Crystal  System  Theory  Remark  net unpaired spin inside the atomic Voronoi polyhedron [electrons]
Si  pair made of an interstitial C atom and substitutional Pt (C_i–Pt_Si), charge -1, spin 1/2, about Cs symmetry, nucleus: Si with 4 Si at 2.34 to 2.36 Å, 5.27 Å from the atom with the most spin, mean of 2 alike  PBEsol on HSE06 geometries  another electronic state than HSE06's  0.005
4H-SiC  pair made of a C vacancy defect and a Ti-for-Si substitution (Vac_C–Ti_Si), 4H polytype, charge -1, spin 1/2, on the hexagonal site of C and the quasi-cubic site of Si, about Cs symmetry, nucleus: Si with 4 C at 1.88 to 1.89 Å, 5.18 Å from the atom with the most spin, mean of 2 alike  PBEsol on HSE06 geometries  -  0.020